First-principles data

Ga₄Al₂As₅N (space group Pm) | PW91 (remark: doubtful: it includes the strain energy of another functional's geometry) | E_mix (ref. Ga₂AlN₃ and Ga₂AlAs₃, both Pm) 110.4 meV per atom